DFT results

compound; system; method; remark; TS N···Si distance (bond cleavage) [Å]; absolute value of the transition-state imaginary frequency, frozen slab [1/cm]; net atomic Bader charges summed over the adsorbate in the transition state [e]; ZPE(TS) − ZPE(reactant state) [eV]
fragmentation of surface-bound SiI₂N(C(CH₃)(NCH(CH₃)₂))(CH(CH₃)₂) into the adsorbates N,N'-diisopropylacetamidinate and SiI₂ on the cobalt/silicon-terminated (110) face of CoSi₂; iPr-amd: N,N'-diisopropylacetamidinate; rev-vdW-DF2; further bonds break past the saddle; 2.13; 51; -0.67; 0.00
dissociation of adsorbed SiH₃N(CH₃)₂ into adsorbed N(CH₃)₂ and SiH₃ on Si-terminated Mo₃Si(110) with 17.7 preadsorbed Mo atoms per nm²; cell cross-section 1.35 nm^2; rev-vdW-DF2; further bonds break past the saddle; 2.43; 191; -0.96; -0.09